DFT results

r2SCAN run on F11Hf2KMn (#2) finished: theoretical gap between filled and empty bands at the mesh's k-points, which can be wider than the band gap (0 if under 0.1 eV) = 4.64 eV
EAM (force field) run on Co7Fe (#123), ε_[100] = -1.5%, uniaxial finished: volume = 11.2 Å³ per atom
GLLB-SC run on GeSi3 (#10), ε_[100] = -0.5%, uniaxial finished: hole mass (harmonic mean over directions) = 0.225 m_e
PBE run on gallium antimonate (#152) finished: static dielectric constant = 7.0
PET-OMat-S (machine-learned potential) run on AlGaIn2N4 (#8), ε_[100] = -0.75%, uniaxial finished: volume = 13.5 Å³ per atom
PBE run on Li7NbO6 (R3) finished: mean electron effective mass = 2.60 electron masses
EAM (force field) run on Cu3NiPt2 (#164), (0001) in-plane biaxial strain of -2% finished: volume = 12.2 Å³ per atom
r2SCAN run on NbO4Ti (#115) finished: volume = 10.3 Å³ per atom
GFN1-xTB (tight binding) run on AlB3N4 (Imm2), at 0.5 GPa finished: theoretical smallest direct gap = 1.353 eV
PBE+D3(BJ) run on cubic perovskite lanthanum aluminate, (001) in-plane biaxial strain of -0.5% (remark: doubtful) finished: hole mass (harmonic mean over directions) = 0.908 m_e
HSE06 run on rubidium hexaiodostannate (#225), (001) in-plane biaxial strain of +1.2% finished: theoretical band gap = 0.91 eV
PET-MAD-S 1.6 (machine-learned potential) run on TiPdAgGa (F-43m) finished: elastic constant C11 = 127.5 GPa, elastic constant C12 = 133.6 GPa, elastic constant C44 = 59.38 GPa